First-principles data

With r2SCAN, we obtain for UNiPN (P4/nmm) a shortest Ni–P bond length of 2.24 Å and a shortest U–N bond length of 2.24 Å.
With r2SCAN, we obtain for Ca3Au4 (R-3) a mean Bader basin volume V_Bader of Ca of 13.6 Å³ and a mean Bader basin volume V_Bader of Au of 30.4 Å³.
With r2SCAN+U, we obtain for monoclinic MnVO4 (C2/m) a mh* along b of 3.0 m₀, a hole effective mass along a direction 6° from [10−1] of 15 m₀ and a hole eff. mass (20° from ab-plane normal) of 22 m₀.
Calculations on tetragonal ZrCo2Ge2 (I4/mmm) with r2SCAN yield a mean local plus induced spin moment per Co atom of 0.70 μB.
Calculations on orthorhombic Ca2GeTe4 (Pnma) with r2SCAN+rVV10 yield an electron effective mass mn* (density of states) of 1.1 m₀, a 300 K effective density of conduction-band states NC of 2.8e+19 cm⁻³, a gap to the next-higher conduction band of 0.13 eV, a hole effective mass mh* of 0.86 m₀, a valence band DOS mass of 1.4 m₀ and a valence-band effective DOS at 300 K of 4e+19 cm⁻³.
Calculations on monoclinic Sc4Pd2Cu3 (C2/m) with r2SCAN yield a Drude plasma energy ħΩ_p of 3.77 eV, a root mean square (RMS) electron velocity on the Fermi surface of 4.11 ×10⁵ m/s, a product of resistivity and mean free path of 15.5 ×10⁻¹⁶ Ω m², a minimum unscreened plasma frequency of 3.58 eV, a largest intraband plasma frequency of 4.03 eV and a product of resistivity and electron mean free path along the most favourable axis of 14.3 ×10⁻¹⁶ Ω m².
With r2SCAN, we obtain for monoclinic La3Ni4Ge2 (C2/m) a La 5d contribution to N(EF) in states per eV per La atom of 0.53, a La 4f contribution to N(EF) in states per eV per La atom of 0.093, a Ni 3d contribution to N(EF) in states per eV per Ni atom of 0.66, a Ge 4s contribution to N(EF) in states per eV per Ge atom of 0.037 and a Ge 4p contribution to N(EF) in states per eV per Ge atom of 0.76.
Calculations on tetragonal K2YbCdAs2 (P-4m2) with r2SCAN+SOC yield a spin-orbit-induced spin splitting in the valence band of 32 meV, a spin-splitting energy ΔE (CB) of 0.00 meV and a k-linear conduction-band spin-splitting coefficient of 0.05 eV Å.